First-principles data

Calculations on the protolysis reaction Ti(CH3)Cl3(g) + HN(CH3)2(g) → Ti(N(CH3)2)Cl3(g) + CH4(g) with ωB97X-D3(BJ) yield a Ti–C interatomic distance for the bond that reacts in the first reactant of 2.01 Å, a Mayer bond order in reactant 1 of the Ti–C bond involved in the reaction of 1.20, an atomic charge of Ti in the first reactant from Hirshfeld population analysis of 0.45 e, a R_H–N (reacting bond in reactant 2) of 1.01 Å and a BO_Mayer(H–N) of the reacting bond in reactant 2 of 0.98.

With ωB97X-D3(BJ), we obtain for the gas-phase insertion TS for Ti(CH3)Cl3 + SiF2 → Ti(SiF2CH3)Cl3 (singlet reaction channel) a d(Ti–C) of the breaking bond of 2.04 Å, a Mayer bond order for the Ti-C bond being cleaved of 1.16, a forming Ti–Si bond length of 3.35 Å, a Mayer bond order between the bond-forming Ti and Si atoms of 0.15, a forming Si–C bond length of 3.27 Å and a Mayer bond order between the bond-forming Si and C atoms of 0.03.